Calculated properties

Calculations on CoPtSnO6 in No. 102 with r2SCAN+U yield a n(Sn 5p) per atom summed over filled states of 0.8, a Sn 5p-band center vs. EF (occupied states) of -4.70 eV, a n(O 2p) per atom summed over filled states of 5.0 and an O 2p-band center vs. EF (occupied states) of -3.35 eV. Calculations on Zr5AgBi3 in P63/mcm with DFT (r2SCAN) yield a n(Zr 4d) per atom summed over filled states of 3.3, a Zr 4d-band center vs. EF (occupied states) of -1.89 eV, a n(Ag 4d) per atom summed over filled states of 9.7, an Ag 4d-band center vs. EF (occupied states) of -5.48 eV, a n(Bi 6s) per atom summed over filled states of 1.6 and a Bi 6s-band center vs. EF (occupied states) of -11.84 eV. With r2SCAN+rVV10, we obtain for CeCl3F in C2/m a n(F 2p) per atom summed over filled states of 5.4 and a F 2p-band center vs. VBM (occupied states) of -3.79 eV. With DFT (r2SCAN), we obtain for Sc2Ru5Si3 in No. 36 a n(Sc 3d) per atom summed over filled states of 1.8, a Sc 3d-band center vs. EF (occupied states) of -2.27 eV, a n(Ru 4d) per atom summed over filled states of 7.5, a Ru 4d-band center vs. EF (occupied states) of -2.53 eV, a n(Si 3p) per atom summed over filled states of 2.7 and a Si 3p-band center vs. EF (occupied states) of -3.93 eV.